Simulation summary

alpha-zinc pyrovanadate by r2SCAN => rms displacement along one axis at 0 K (Zn) 0.044 Å, rms displacement along one axis at 0 K (V) 0.041 Å, rms displacement along one axis at 0 K (O) 0.065 Å
AgCd2InS4 in No. 121 by r2SCAN+rVV10 => rms displacement at 298 K (Ag, c) 0.188 Å, rms displacement at 298 K (Ag, perpendicular to c) 0.178 Å, rms displacement at 298 K (Cd, c) 0.143 Å, rms displacement at 298 K (Cd, perpendicular to c) 0.140 Å, rms displacement at 298 K (In, c) 0.116 Å, rms displacement at 298 K (In, perpendicular to c) 0.124 Å
Al2CrS4 in No. 2 by r2SCAN => rms displacement along one axis at 0 K (Al) 0.053 Å, rms displacement along one axis at 0 K (Cr) 0.056 Å, rms displacement along one axis at 0 K (S) 0.049 Å
Ba2(NO3)(OH)3 in No. 189 by r2SCAN => vibrational free energy (50 K) 124 meV/atom, vibrational free energy (100 K) 121 meV/atom, vibrational free energy (200 K) 108 meV/atom, vibrational free energy (298 K) 87 meV/atom, vibrational free energy (600 K) -8 meV/atom, vibrational free energy (1000 K) -183 meV/atom
Y3AlO6 in R-3 by r2SCAN => mean longitudinal polar phonon 79 meV
Cu2WO5 in No. 12 by r2SCAN => highest mode slope 4.2 cm-1/GPa, highest mode Gruneisen parameter 0.22, least Gruneisen parameter of modes from 50 cm-1 -1.1, bulk modulus 51 GPa
potassium dimolybdate in No. 2 by r2SCAN => strongest infrared line 669 cm-1, strongest infrared line's intensity 2287 km/mol, total infrared intensity 7113 km/mol, highest polar longitudinal frequency 957 cm-1
HgZn3S4 in P-43m, holes by HSE06+SOC => Seebeck coefficient at 300 K (doping 1e+18 per cm³) 582 μV/K, Seebeck coefficient at 300 K (doping 1e+19 per cm³) 386 μV/K, Seebeck coefficient at 300 K (doping 1e+20 per cm³) 205 μV/K, Seebeck coefficient at 300 K (doping 1e+21 per cm³) 72 μV/K